Computed values

r2SCAN+SOC predicts that La₄YSn₃ (I4/mcm, No. 140) has an average DOS within approximately ±0.4 eV of the Fermi level of 1.001 states/eV per atom.

PBEsol predicts that the NdCo₂As₂(1 0 1) surface (I4/mmm, No. 139) (3.7 Å film) has a total magnetic moment per atom of 0.77 μB per atom.